Computed values

Formula & Space group & System & Functional & Result \\
\hline
CuPdHf & I4mm & - & DFT-HSE06 & N(E) within ~0.2 eV of E$_F$ 0.286 states/eV per atom; mean Fermi velocity ⟨v$_F$⟩ 6.528 10⁵ m/s \\
YLa$_4$Se$_5$ (110) & I4/mmm & d$_{slab}$ = 8.9 Å & DFT-PBEsol & N(E) within ~0.2 eV of E$_F$ 0.516 states/eV per atom \\